Simulation summary

vanadium disilicide in P6$_2$22, random distribution of interstitial oxygen, concentration of 3.2 per 100 lattice sites, magnetic moments initialized parallel by LDA on PBEsol geometries (remark: the interstitials may not be on their most stable site) => density of states at the Fermi level 0.57 states/(eV atom)
a single C adatom on bare NiAl(110) by r2SCAN+rVV10 => nearest-neighbour distance to Ni at the preferred adsorption site 1.81 angstrom, elevation above the unadsorbed surface's outermost atom at the energetically lowest site 0.32 angstrom, Bader charge at the preferred adsorption site -1.98 e, magnitude of the Hirshfeld atomic spin population N↑ − N↓ of the adatom at the minimum-energy site 0.00 Bohr magnetons
a-In–Ga–Zn–O with cation ratio In:Ga:Zn = 2:1:3, O atom (neighbours Zn at 1.98 Å (which has 4 O), In at 2.15 Å (5 O), In at 2.20 Å (5 O), In at 2.27 Å (6 O)), pristine, quenched model 5, 1 eV broadening, energies calibrated against the measured ZnO peak by LAK with a full core hole on r2SCAN geometries (remark: such values missed their lab check; a learned potential made the glass) => onset energy of the oxygen K-edge NEXAFS spectrum at the 0.25 Mb level 531.71 eV, intensity-weighted mean energy of the O K-edge absorption (528–548 eV) 538.43 eV, O K-edge NEXAFS peak position (1st of 3) 533.3 eV, O K-edge NEXAFS peak energy (2nd peak out of 3) 538.0 eV, O K-edge XANES peak position (peak 3 of 3) 543.5 eV
rutile titanium dioxide in P4$_2$/mnm, substitutional Pd impurity at the Ti site ($\mathrm{Pd_{Ti}}$), net magnetization 0 μB (q = 0), 1 μB (q = -1) by r²SCAN (remark: depends on the cell's size; from an extrapolated curve; such barriers missed their lab check, and real ones can be far lower) => electron capture barrier E$_b$ (classical, CCD, initial charge state q = 0) 0.03 eV
a-SiO$_2$ with surface Si–CH$_3$ groups (4.1 nm⁻²), one impact of a neutral 25 eV H atom, 0° incidence, line of flight 0.98 Å from a H atom sitting 1.2 Å above the top and 1.54 Å from another H atom sitting 1.4 Å above the top, T$_{slab}$ = 0 K, depths below the topmost host atom (negative above) by r2SCAN molecular dynamics (remark: the slab is thin for this impact; one trajectory, not a mean; a learned potential made the glass) => depth coordinate of the projectile at time 24.1 fs 10.77 angstrom
TiSi$_2$O$_6$ in the amorphous state, one Ar atom by r2SCAN+rVV10 (remark: not checked against measurements; a learned potential made the glass; in some cells counted from a lower form of the glass) => energy barrier for diffusion along the easiest path through the glass (highest point minus lowest-energy site, median of 5 supercells) 1.49 eV, activation energy for diffusion with ZPE correction (peak of the most favourable route through the glass, measured from the lowest-energy site, median across 5 cells) 1.50 eV
clean Ru(0001), band of the W-F stretch of F bonded to W (one mode per cell) at the reacting site after the step WF4* → WF3* + F* (earlier: WF6 dissociates at its bond to F, then the fragment gives F to the face), 1.0 nm² per periodic cell by r2SCAN+rVV10 (remark: the product may have lower forms) => average bond length for the stretching mode 1.882 angstrom, Cartesian interatomic force constant along the bond 24.2 eV/Å²
Ni2Si in Pnma, Br trapped at a vacancy of Ni, the lowest of the inequivalent Ni sites, Br next to 9 Ni and 1 Si, one Si atom moved from its own site to a site of Ni by r²SCAN => Br Bader charge -0.42 e, Bader atomic volume of bromine 15.4 Å3
4H-SiC in P63mc, Sc on Si's site next to interstitial O, 4H polytype, charge 0, spin 1/2, on the quasi-cubic site of Si, about Cs symmetry, nucleus: Si with 4 C at 1.83 to 1.88 Å, 1.83 Å from the atom with the most spin, mean of 2 alike by HSE06 (remark: the isotropic part lacks core polarization) => ²⁹Si a$_{iso}$ 28.0 MHz, axial spin-dipolar term b of the ²⁹Si A-tensor (A∥ = a$_{iso}$ + 2b) -0.77 MHz
Ru(dmbd)(CO)2 adsorbed on Al/Ru-terminated RuAl(110), dmbd: 2,3-dimethylbutadiene by rev-vdW-DF2 (remark: this method missed its lab check) => formation energy relative to Ru(s), CH$_4$(g), H$_2$O(g) and H$_2$(g) 6.33 eV
SiBr$_2$I$_2$ on Si-terminated ZrSi$_2$(021) (cell axes c < a < b) by optB88-vdW//rev-vdW-DF2 (remark: the same calculation in rev-vdW-DF2 missed its lab check on binding energies; some starts fell apart, so it may be short-lived) => ΔG$_{ads}$ (harmonic approximation, 200 °C, 10 Pa) 0.37 eV, ΔG$_{ads}$ (harmonic approximation, 300 °C, 10 Pa) 0.63 eV, ΔG$_{ads}$ (harmonic approximation, 400 °C, 10 Pa) 0.89 eV
amorphous In-Ga oxide (In:Ga = 1:2), In atom (bonded to 6 O; 3.72 Å from the defect) at interstitial H (charge -1; as a hydroxyl; nearest metals Ga at 2.5 Å, Ga at 2.6 Å, In at 2.9 Å, In at 3.1 Å and Ga at 3.3 Å) by LAK on r2SCAN geometries (remark: such values missed their lab check, which had only other elements; a learned potential made the glass; it may ionize in a larger cell; metals trap two of the electrons, and in HSE06 such forms are almost never as stable as charge +1) => ¹¹⁵In quadrupolar coupling constant C_Q 136 MHz
gas-phase ligand exchange Cu(dmap)2 + SiH2I2 → Cu(dmap)I + SiH2IOCH(CH2N(CH3)2)(CH3), dmap: 1-dimethylamino-2-propoxide by PW6B95-D3(BJ)//ωB97X-D3(BJ) (remark: not checked against measurements) => ΔH$_r$(T = 298 K) -73.4 kJ mol⁻¹
gas-phase dissociation MgCp(iPr)⁻ → Mg(iPr)⁻ + Cp by ωB97M-V//ωB97X-D3(BJ) (remark: not checked against measurements; the ion is at best metastable) => dissociation energy at 0 K 2.58 eV
reaction Cu(hfac)* → Cu(CF3C(O)CC(CF3)O)* + H* on Al/Cu-terminated η2-CuAl(001) (axes b < c < a), hfac: hexafluoroacetylacetonate by harmonic transition-state theory on RPBE//rev-vdW-DF2 (remark: the barrier may be too low, as DFT didn't follow the whole path; a much lower path may exist) => log10 of the rate constant of the forward reaction in s⁻¹ at 200 °C -0.1, log10 of the rate constant of the forward reaction in s⁻¹ at 300 °C 2.3, log10 of the rate constant of the forward reaction in s⁻¹ at 400 °C 4.1, lg(k$_{rev}$/s⁻¹) at 300 °C, site-normalised, unit coverages 7.8
hafnium nitride in Fm-3m, Fe diffusing by the vacancy mechanism, Hf-site substitutional–vacancy pair, vacancy also on the Hf site by optB86b-vdW on r2SCAN geometries (remark: not checked against measurements) => vacancy–solute binding energy, positive for attraction 0.01 eV
hfac* + N$_2$H$_4$* → Hhfac* + NH$_2$NH* on Rh(100), Hhfac: hexafluoroacetylacetone (enol), hfac: hexafluoroacetylacetonate by r2SCAN+rVV10//rev-vdW-DF2 (remark: the same calculation in rev-vdW-DF2 missed its lab check; a lower minimum lies just before the saddle) => activation energy relative to the separately adsorbed reactants 0.09 eV
Ni monomer on Ta(100) by RPBE (remark: the same calculation in r2SCAN+rVV10 missed its lab check on barriers) => hopping diffusion barrier E$_{hop}$ along the lowest-barrier direction 1.113 eV, exchange-mechanism migration barrier of the adatom at the surface 1.788 eV
clean GaN(10-10) surface, ordered monolayer of the thiol C6H5F9S (R-SH → RS* + H*, R = 1H,1H,2H,2H-perfluorohexyl, H* on a surface anion) by optB88-vdW on rev-vdW-DF2 geometries (remark: this kind of calculation missed its lab check) => most favourable monolayer density in terms of energy per molecule (of 2.03, 2.43 and 3.04) 2.03 molecules/nm²
isolated Ta adatom on Ir(111) under 3% biaxial tensile strain by r2SCAN+rVV10 => d$_{min}$(adatom–Ir) at the saddle point of the lowest-energy hopping path 2.32 angstrom, transition-state height above the clean surface's topmost atom, for the lowest-barrier hop 1.66 angstrom, Bader charge in the transition state (TS) of the easiest hop 1.24 e, magnitude of the Hirshfeld atomic spin population N↑ − N↓ of the adatom at the easiest hop's saddle point 0.00 Bohr magnetons
amorphous ZrF4, reaction ZrBr2* + F* + SiBr4(g) → ZrBr3* + SiFBr3(g) at a top Zr atom (originally bonded to 6 F), 1.39 nm² cell by ωB97M-V//r2SCAN+rVV10 (remark: not checked against measurements; a state may be metastable; one site of one small amorphous model) => ligand uptake energy (negative = exothermic) 0.34 eV
O vacancy near the interface of SiO$_2$ on the polar faces of 4H-SiC, a-SiO$_2$/4H-SiC(000-1) C-face, interface 2, 1.7 Å into the a-SiO$_2$, site bonded to 2 Si by HISS (remark: one site in one model; involves a charge that breaks a bond of the interface's own; the same calculation in HSE06 missed its lab check) => Fermi level above the 4H-SiC VBM at which charge states 0 and -1 have equal formation energy 2.68 eV
gas-phase reaction Ru(chd)(CO)2 + Si(OH)(NH2)3 → RuH(OSi(NH2)3)(chd)(CO)2, second reactant: a molecular model of a silanol on nitride; surface modeled: silicon nitride; chd: 1,3-cyclohexadiene by PW6B95-D3(BJ)//ωB97X-D3(BJ) (remark: not checked against measurements; the new group bends back onto the metal, which a surface may not allow) => ΔH$_r$(T = 298 K) -54.3 kJ mol⁻¹
ordered In$_{0.25}$Al$_{0.75}$As in P-43m, substitutional B impurity at the Al site ($\mathrm{B_{Al}}$), alloy with ordered site occupancies by r²SCAN => QTAIM charge of the B atom with the defect in the 0 charge state 0.27 e